Calculated properties

When the recoil ejection of SiF from the surface of Si(110) with an on-top H monolayer (one per top Si) in which F replaces H at an areal density of 7.2 nm⁻² (kick along the outward normal to the group SiF as a whole, which has 3 Si-Si bonds to the surface and whose Si lies 1.33 Å below the highest atom, 1.25 nm² cell at 0 K, one trajectory after a recoil of 8.874 eV) is calculated with r2SCAN molecular dynamics, the largest displacement in the slab (as the SiF comes clear) is 1.36 Å.